Calculated properties

Formula & Symmetry & Functional & Lattice constant a [Å] & Lattice constant b [Å] & Lattice constant c [Å] & Density [g/cm³] & Mean distance to the nearest neighbour [Å] & Β of the conventional cell [°] \\
\hline
AuLi3H4O4 & No. 8 & PBE+D3(BJ) & 10.57 & 6.554 & 3.075 & 4.458 & 1.324 & 90.30 \\